crystal, symmetry, case, functional, remark, result, expt.
LaPtGe2, Cmcm, +1.2% uniaxial strain along [010], DFT (PBEsol), -, V/N 20.7 A^3/atom, -
PbHg2STe2, P3m1, -, DFT (PBEsol), -, shear modulus (VRH average) 11.56 GPa; Young's modulus E in the Hill approximation 30.59 GPa; elastic stiffness constant C11 64.70 GPa; elastic stiffness constant C12 41.43 GPa; elastic stiffness constant C13 9.76 GPa; elastic stiffness constant C33 35.21 GPa, -
Ge₂Ni₂Np, "P4/mmm, No. 123", +1% uniaxial strain parallel to [001], DFT (PBEsol), -, V/N 15.5 A^3/atom, -
F₆NbTi, "Fm3̄m, No. 225", -, SevenNet-0 (machine-learned potential), -, lowest optical-branch frequency at the BZ center (negative for an imaginary mode) -38.55 cm⁻¹, -
AuNi₄, "Immm, No. 71", -, MACE-MPA-0 (machine-learned potential), -, ΔE_f 0.09 eV/atom, -
MoSe₆Zr₃, "R3̄, No. 148", -, SevenNet-l3i5 (machine-learned potential), -, V/N 22.6 A^3/atom, -
Br₄Cl₂CsLiTe, "C2, No. 5", at p = 4 GPa, sX-LDA, -, calculated smallest valence-to-conduction band gap at the same k-point 2.841 eV, -
Cd₅PRu₆, "Immm, No. 71", -, PET-OMat-S (machine-learned potential), -, ΔE_f 0.26 eV/atom, -
rutile NbO2, P42/mnm, -, hybrid DFT (HSE06), -, calculated E_g 0.00 eV, NbO2 (I41/a): band gap 0.88 eV
ordered ZrSi₀.₅Ge₁.₅, "C2, No. 5", -, OFR2, doubtful: it includes the strain energy of another functional's geometry, ΔE_f -0.54 eV/atom, -
magnesium sulfide, "P4₂/mnm, No. 136", -, DFT (PBEsol), -, ΔE_f -1.39 eV/atom, MgS (Fm-3m): formation enthalpy -351.6 kJ/mol (298 K)
Co₈Fe, "I4/mmm, No. 139", +1.6% uniaxial strain parallel to [100], PET-OMat-S (machine-learned potential), -, V/N 11.0 A^3/atom, -